DFT results

Q: What does hybrid DFT (HSE06) give for Nb on Mo's site in Rb4ThMo4O16 [C2/c] (site 8f at 0.05 0.25 0.47) (remark: further charges may be stable)?
A: The transition level ε(+1/-1) measured from the VBM is 1.50 eV and the transition level ε(+1/-1) measured down from the CBM is 3.65 eV.

Task: estimate the DFT (r2SCAN) result for the (110) surface of Y2Sc4Al3C3 [C2/c] (ending in Sc over C and Y).
Answer: vacuum work function 2.9 eV

Q: What does r2SCAN with HSE06 band edges give for Tb substituting for Nd in PbFCl-type ClNdO (in the growth limit that most favours this defect) (remark: further charges may be stable)?
A: The defect formation energy at the valence band maximum (q = 0) is 0.08 eV.

Task: estimate the r2SCAN with HSE06 band edges result for a S-on-Ga antisite in orthorhombic AgGaS2.
Answer: number of singly occupied orbitals in the +1 charge state 0.00, number of singly occupied orbitals in the 0 charge state 1, number of singly occupied orbitals in the -1 charge state 0.00, number of singly occupied orbitals in the -2 charge state 1 and number of singly occupied orbitals in the -3 charge state 0.00

Q: What does r2SCAN with HSE06 band edges give for Co on Sc's site in ScAl3C3 [P63/mmc] (in the growth that favours it most) (remark: further charges may be stable)?
A: The defect formation energy at the valence band maximum (q = -1) is 3.33 eV and the defect formation energy at the valence band maximum (q = -2) is 3.66 eV.

Task: estimate the hybrid DFT (HSE06) result for the (11-1) face of BiNbO4 [C2/c, monoclinic] (top layer O (out of BiO), then Bi (out of BiO) and O, from the bulk band edges).
Answer: valence band maximum below the vacuum level 6.8 eV

Q: What does hybrid DFT (HSE06) give for C substituting for O in O7STe2 [Pmn2_1, orthorhombic] (Wyckoff position 2a (0, 0.36, 0.78)) (remark: The perfect crystal gains by a distortion that a defect or a carrier set off in another calculation, so it is probably unstable at 0 K, and these numbers are for the undistorted form)?
A: The transition level ε(+2/0) measured from the VBM is 2.09 eV, the transition level ε(+2/0) measured down from the CBM is 2.36 eV, the transition level ε(0/-1) measured from the VBM is 2.27 eV, the transition level ε(0/-1) measured down from the CBM is 2.18 eV, the transition level ε(-1/-2) measured from the VBM is 2.45 eV and the transition level ε(-1/-2) measured down from the CBM is 2.00 eV.

Q: What does DFT (r2SCAN) give for H migration by the interstitial mechanism in ZrSiO4 [I41/amd] (zircon-type, charge +1)?
A: The migration barrier height along [0 0 1] is 0.38 eV and the migration barrier ΔEm in all three dimensions (upper limit) is 0.77 eV.

Q: What does DFT (r2SCAN) give for a neutral vacant B site in AlB2-type B2Mn (under boron-rich conditions)?
A: The E_f is 1.3 eV.

Task: estimate the DFT (r2SCAN) result for a neutral vacant Cu site in Cu12Zr [I4/mmm, tetragonal] (8f (0.25, 0.25, 0.25), under copper-rich growth conditions).
Answer: unrelaxed defect formation energy 1.11 eV and change in net magnetisation 0.0 μB

Q: What does r2SCAN+rVV10 give for the (100) face of Ba2P2S6 [P2_1/c, monoclinic] (top layer S, then S and Ba)?
A: The surface energy is 0.4 J m-2.

Q: What does DFT (r2SCAN) give for the (001) surface of Ca3Ga4 [Immm] (ending in Ca over Ga)?
A: The surface energy is 0.5 J m-2.

Q: What does DFT (r2SCAN) give for the (10-11) face of PSn3Zr5 [P6_3/mcm, hexagonal] (top layer ZrSn, then ZrSn and Zr)?
A: The vacuum work function is 3.8 eV.

Task: estimate the DD-RSH-CAM result for a Cr interstitial in zinc-blende TeZn.
Answer: spectral width of the emission at T = 300 K (e⁻ capture, initial q = +2) 0.27 eV

Q: What does hybrid DFT (HSE06) give for O substituting for N in zinc-blende BN (remark: further charges may be stable)?
A: The full width at half maximum of the emission band at 300 K for hole capture at charge 0 is 0.72 eV.

Task: estimate the r2SCAN+rVV10 result for C10H12CdN4O4 [P-1].
Answer: bulk interlayer spacing 6.06 angstrom and shortest interlayer contact distance d_min 2.50 angstrom

Task: estimate the r2SCAN with HSE06 band edges result for a vacant N site in Ca3Ga2N4 [C2/c, monoclinic] (at (0.12, 0.33, 0.02), Wyckoff 8f) (remark: further charges may be stable).
Answer: ZPL energy for hole capture by the -1 charge state 2.39 eV, dFC (hole capture, initial charge state -1) 0.68 eV, average phonon energy for hole capture in charge state -1 44 meV, Huang–Rhys factor (lower bound) for hole capture in the -1 charge state 15.4, classical activation barrier to radiationless hole capture at a centre of charge -1 1.08 eV and peak photon energy emitted if hole capture by the -1 charge state is radiative 1.71 eV

Q: What does r2SCAN+rVV10 with HSE06 band edges give for I substituting for Se in Ge4Se9 [Pca2_1, orthorhombic] (Wyckoff position 4a (0.15, 0.3, 0.09))?
A: The full width at half maximum of the emission band at 300 K for hole capture at charge 0 is 0.42 eV.

Task: estimate the r2SCAN+rVV10 with HSE06 band edges result for As on Se's site in Ba2TeSe2 [I4/mmm].
Answer: zero-phonon line for electron capture in charge state 0 1.13 eV, relaxation energy for electron capture in charge state 0 0.40 eV, avg. phonon energy (e⁻ capture at q = 0) 14 meV, Huang–Rhys factor S (lower bound, electron capture, q = 0) 27.9, classical electron capture barrier ΔEb (initial charge 0) 0.34 eV and emission peak energy for radiative electron capture in charge state 0 0.74 eV

Q: What does hybrid DFT (HSE06) give for Lu substituting for Hf adjacent to Sr substituting for Hf in m-HfO2 (remark: the host may rearrange around Lu_Hf–Sr_Hf(0); the host may rearrange around Sr_Hf(0))?
A: The complex binding energy for neutral defects (positive = bound) is 0.90 eV.

Task: estimate the r2SCAN with HSE06 band edges result for La on Sr's site in Sr2Ti3O8 [C2/m] (in the growth that favours it most) (remark: further charges may be stable).
Answer: defect formation energy at the valence band maximum (q = +1) -3.69 eV

Q: What does DFT (r2SCAN) give for the (10-14) face of CMnN2 [R-3m, rhombohedral] (top layer N, then MnC, from the bulk band edges)?
A: The electron affinity is 3.2 eV.

Task: estimate the hybrid DFT (HSE06) result for Cl2PtS2 [C2/m, monoclinic].
Answer: theoretical monolayer energy gap 1.42 eV

Task: estimate the DFT (r2SCAN) result for the (0001) face of CuSiYb [P6_3/mmc, hexagonal] (top layer CuSi, then Yb and, on the other side, top layer Yb, then CuSi).
Answer: γ_avg 1.52 J m-2 and directionally averaged mean tensile surface stress f -0.5 N/m

Task: estimate the r2SCAN+rVV10 result for InTe [C2/m, monoclinic].
Answer: monolayer ionization energy 5.25 eV, 1L electron affinity 3.71 eV, single-layer thickness (outermost atoms, center to center) 3.75 angstrom, bulk interlayer spacing 4.79 angstrom and shortest interlayer contact distance d_min 3.62 angstrom

Q: What does hybrid DFT (HSE06) give for an As-on-Ga antisite adjacent to B substituting for Ga in zinc-blende AsGa?
A: The transition level ε(+2/+1) measured from the VBM is 0.39 eV, the transition level ε(+2/+1) measured down from the CBM is 0.96 eV, the transition level ε(+1/0) measured from the VBM is 0.77 eV and the transition level ε(+1/0) measured down from the CBM is 0.58 eV.

Task: estimate the r2SCAN+rVV10 result for At3Rh [C2/m, monoclinic].
Answer: volume per atom 35 Å^3/atom

Task: estimate the hybrid DFT (HSE06) result for a vacant F site in F7NbSn [P2_1/m, monoclinic] (2e site (0.38, 0.25, 0.42)) (remark: By its imaginary polar vibration the perfect crystal would distort at 0 K, and these numbers are for the undistorted form).
Answer: transition level ε(+1/0) measured from the VBM 3.19 eV and transition level ε(+1/0) measured down from the CBM 1.24 eV

Task: estimate the r2SCAN+rVV10 result for the (0001) face of Br9Cs3In2 [P6_3/mmc, hexagonal] (top layer Cs, then 3 Br).
Answer: displacement of surface cesium atoms away from the middle of the slab -0.26 angstrom

Task: estimate the DFT (r2SCAN) result for the (010) face of Nb4Si5V2 [Ibam, orthorhombic] (top layer a half-occupied layer of Si, then NbSi).
Answer: surface energy 2.1 J m-2

Task: estimate the r2SCAN+rVV10 result for a configurationally random alloy of GaInSb (Ga content 24.4%) [F-43m, cubic].
Answer: mean Ga–Sb NN distance 2.67 angstrom and mean In–Sb NN distance 2.82 angstrom

Task: estimate the DFT (r2SCAN) result for the (10-11) face of C2Sc3Sn2Zr [P3m1, trigonal] (top layer Sn, then Sc and C).
Answer: vacuum work function 3.6 eV